Calculated properties

C16H16N2O4S (P2_1) / r2SCAN+rVV10 / C 2p electron count per atom (filled states) 2.8 / DOS-weighted average of E − E_VBM over occupied C 2p states -4.55 eV / H 1s electron count per atom (filled states) 0.7 / DOS-weighted average of E − E_VBM over occupied H 1s states -5.41 eV / O 2p electron count per atom (filled states) 4.6 / DOS-weighted average of E − E_VBM over occupied O 2p states -3.23 eV
InY3O6 (R-3) / r2SCAN / Y 4d electron count per atom (filled states) 1.2 / DOS-weighted average of E − E_VBM over occupied Y 4d states -1.99 eV / In 5s electron count per atom (filled states) 0.6 / DOS-weighted average of E − E_VBM over occupied In 5s states -5.32 eV / In 5p electron count per atom (filled states) 0.7 / DOS-weighted average of E − E_VBM over occupied In 5p states -2.65 eV
Sn2AuAgSc2 (Pm) / r2SCAN / Sc 3d electron count per atom (filled states) 1.8 / centroid of the occupied Sc 3d PDOS (EF = 0) -2.26 eV / Ag 4d electron count per atom (filled states) 9.7 / centroid of the occupied Ag 4d PDOS (EF = 0) -6.02 eV / Au 5d electron count per atom (filled states) 9.5 / centroid of the occupied Au 5d PDOS (EF = 0) -5.76 eV
TlHgO(PO4) (C2/c) / r2SCAN / P 3p electron count per atom (filled states) 1.1 / DOS-weighted average of E − E_VBM over occupied P 3p states -5.00 eV / O 2p electron count per atom (filled states) 5.0 / DOS-weighted average of E − E_VBM over occupied O 2p states -2.83 eV
Ti2ZrTe4 (C2/m) / r2SCAN+rVV10 / Zr 4d electron count per atom (filled states) 3.1 / centroid of the occupied Zr 4d PDOS (EF = 0) -2.89 eV / Ti 3d electron count per atom (filled states) 2.9 / centroid of the occupied Ti 3d PDOS (EF = 0) -2.03 eV / Te 5s electron count per atom (filled states) 1.8 / centroid of the occupied Te 5s PDOS (EF = 0) -12.00 eV
HfTi3As2P2 (P3m1) / r2SCAN / Hf 5d electron count per atom (filled states) 3.2 / Ti 3d electron count per atom (filled states) 3.0 / centroid of the occupied Ti 3d PDOS (EF = 0) -2.55 eV / As 4s electron count per atom (filled states) 1.6 / centroid of the occupied As 4s PDOS (EF = 0) -11.37 eV / As 4p electron count per atom (filled states) 3.8
Ni7Ti (P-6m2) / r2SCAN / Ti 3d electron count per atom (filled states) 3.0 / centroid of the occupied Ti 3d PDOS (EF = 0) -2.86 eV / Ni 3d electron count per atom (filled states) 8.8 / centroid of the occupied Ni 3d PDOS (EF = 0) -2.17 eV
Sn2La5O12 (C2/m) / r2SCAN / La 5d electron count per atom (filled states) 1.1 / centroid of the occupied La 5d PDOS (EF = 0) -1.68 eV / La 4f electron count per atom (filled states) 0.2 / centroid of the occupied La 4f PDOS (EF = 0) -0.89 eV / Sn 5s electron count per atom (filled states) 0.7 / centroid of the occupied Sn 5s PDOS (EF = 0) -5.68 eV